{"formula": "RbLuO2", "sg": "No. 194", "xc": "HSE06+BSE", "refractive index at 589 nm including excitonic effects": 1.952}
{"formula": "zinc monoselenide", "sg": "No. 156", "case": "with the lattice vectors of ZnS", "lab value": "unstrained ZnSe (F-43m): refractive index 2.4 (at 2500 nm)", "xc": "HSE06+BSE", "refractive index at 589 nm including excitonic effects": 2.769}